NaLiAl2Se4 (space group C2221), (110) surface, 13.2 Å film by PBEsol → E_vac − E_CBM 3.11 eV
rock-salt PbTe (space group Fm-3m), (001) surface, 12.9 Å film by SCAN → E_vac − E_CBM 3.49 eV [measured: PbTe (Fm-3m): electron affinity 4.6 eV]
orthorhombic PbCsBr₃ (space group Pnma), (010) surface, 7.0 Å thin film by PBE → E_vac − E_CBM 3.13 eV
PtSnS₂Se₂ (space group Pm), 2D sheet, 1-layer by LDA (remark: doubtful) → E_vac − E_CBM 4.84 eV
SnGe (space group F4̄3m), (110) surface, 8.8-Å-thick slab passivated with hydrogen by PBE → E_vac − E_CBM 3.99 eV
Al₃In₂PAs₄ (space group Imm2), (010) surface, 4.1 Å thin film by PBEsol → E_vac − E_CBM 3.69 eV
ZrHf₂S₂Se₄ (space group Cm), 2D sheet, 2L by HSE06 → E_vac − E_CBM 4.85 eV
beta-Si₃N₄, (0001) surface, 7.3 Å thin film by HSE06@PBE → E_vac − E_CBM 3.34 eV [measured: Si3N4 (amorphous): electron affinity 2.1 eV]